Computed values

Compound, Case, Functional, Remark, Result
free-standing α-PbO2-type (Pbcn) SnO2(100) slab with 3 cation layers, "indices defined for lattice constants 4.7, 5.7, 5.2 Å, nothing adsorbed", r2SCAN+rVV10, not checked against measurements; the k-mesh can miss a band edge, ionisation energy (mean of both faces) 8.30 eV; Eea averaged over the two sides 6.43 eV; calculated E_gap (counting any surface states) 1.9 eV
the reaction HCOOH* → COOH* + H* on Mo(110) precovered with 1.1 PhMe per nm², 1.75 nm² cell, harmonic transition-state theory on rev-vdW-DF2, "this method missed its lab check on clean surfaces' barriers; the barrier may be too high, as the path starts above the reactants' lowest state; any barrier to entering the layer is left out", "log10(reaction probability per collision from the gas) at 300 °C, site blocking by the layer ignored 0.0"
amorphous In-Ga-Zn-O (In:Ga:Zn = 1:3:2), "Ga atom (bonded to 4 O; 3.10 Å from the defect) at interstitial H (charge -1; as a hydroxyl; nearest metals Ga at 2.3 Å, Zn at 2.4 Å, Zn at 2.7 Å, In at 2.8 Å and Ga at 2.8 Å)", HSE06 on r2SCAN geometries, "such values missed their lab check; a learned potential made the glass; metals trap two of the electrons, and in HSE06 such forms are almost never as stable as charge +1; includes a lasting rearrangement of the glass", gallium-71 quadrupolar coupling C_Q 12.0 MHz
GaN, "complex of a substitutional Ca impurity at the Ga site and a substitutional Sn impurity at the Ga site, charge +1, spin 1/2, about C1 symmetry, nucleus: N with 4 Ga at 1.92 to 1.96 Å, 2.87 Å from the atom with the most spin", DD-PBE0 on HSE06 geometries, -, ¹⁴N isotropic hyperfine coupling constant 3.40 MHz; dipolar hyperfine coupling T of ¹⁴N (A∥ = A_iso + 2T) 3.70 MHz; CQ(¹⁴N) 0.27 MHz; net spin within the atom's Voronoi cell 0.066 electrons
amorphous SiO2 with a free OH density of 1.4 nm⁻², "etch step (*O)3Si(OH) + HCl(g) → (*O)2SiCl(OH) + *OH (HCl breaking the Si-O back bond), scission of the 1.66 Å bond at the Si with starting Si-O bonds of 1.62, 1.63, 1.65 and 1.66 Å, in-plane cell area 1.45 nm²", HSE06-D3(BJ)//r2SCAN+rVV10 with a CCSD(T) cluster correction, "r2SCAN+rVV10 missed its lab check on barriers; one patch of a glass that a learned potential made; one site of one small amorphous model; the surface is metastable, as it has a lower form", ΔE‡ relative to the adsorbed reactants 1.05 eV; E(TS) − E(separated reactants) 0.68 eV; energy barrier for the reverse reaction 2.02 eV
clean (10-10) surface of InN, "neutral Ge atom on In's site, surface supercell of 1.61 nm²", HSE06-D3(BJ)//r2SCAN+rVV10, r2SCAN+rVV10 missed its lab check; its electronic state is in doubt, "E_seg(6→surface), negative = favourable -0.01 eV; segregation energy from the sixth atomic layer to the second atomic layer, negative if favourable -0.75 eV; segregation energy from the 6th to the 3rd atomic layer, negative if favorable 0.06 eV; segregation energy from the sixth to the fourth atomic layer, negative if favourable -0.16 eV"
N-terminated rock-salt TaN(111) / C11b MoSi2(110) junction, "listed bottom to top, common cell with 7:3 surface unit cells, peak strain 2.6%, successive crystals' close-packed directions rotated 19°", LAK + Landauer transport, "the same calculation in r2SCAN missed its lab check on sharp joins of pure metals; an idealized interface; a layer is distorted or partly rebuilt; sensitive to the cell, as the crystal has few channels", area-specific resistance 30.1 fΩ m²
"bare θ-TaN(0001), ending in Ta", "C atom (in C2H5; bonded to 3 H and C, and to Ta of the surface) of reacted EtSH (split into C2H5 (on Ta), S (on Ta) and H (on Ta)), adsorbed at an areal density of 1.12/nm²", r2SCAN ΔSCF on r2SCAN+rVV10 geometries, "not checked against measurements; the surface is metastable, as it has a lower form; other products may be lower", "core-level C 1s binding-energy shift (relative to C bonded to 3 H and C in gaseous EtSH, after adding the adsorbate-free surface's work function) -0.98 eV; initial-state part of the C 1s shift (relative to C bonded to 3 H and C in gaseous EtSH, after adding the adsorbate-free surface's work function) 2.13 eV; final-state (screening) part of the C 1s shift (relative to C bonded to 3 H and C in gaseous EtSH, after adding the adsorbate-free surface's work function) -3.11 eV"